First-principles data

crystal & symmetry & case & method & remark & result \\
\hline
monoclinic HfO$_2$ & P2$_1$/c & N on the O site, charge +2, spin 1/2, on the O site with 3 Hf at a mean 2.08 Å, about C1 symmetry, nucleus: O with 3 Hf at 2.06 to 2.15 Å, 2.6 Å from the atom with the most spin & DD-PBE0 on HSE06 geometries & - & ¹⁷O Fermi contact term -5.80 MHz; ¹⁷O dipolar hyperfine coupling T (A∥ = a$_{iso}$ + 2T) -5.58 MHz; integrated spin magnetization in the atom's Voronoi volume 0.034 electrons \\
alpha-quartz SiO2 & P3221 & F on O's site next to a vacancy of Si, charge -2, spin 1/2, about C1 symmetry, nucleus: O with 1 Si at 1.60 Å, with the most spin & hybrid DFT (HSE06) & HSE06, which gave the structure, may spread the hole too far & ¹⁷O Fermi contact term -73.5 MHz; ¹⁷O dipolar hyperfine coupling T (A∥ = a$_{iso}$ + 2T) -99.5 MHz; eQV_zz/h at the ¹⁷O nucleus -10.2 MHz; EFG asymmetry parameter η 0.62; integrated spin magnetization in the atom's Voronoi volume 0.645 electrons; atomic s spin population ρ$_s$ (PAW sphere) 0.013 electrons \\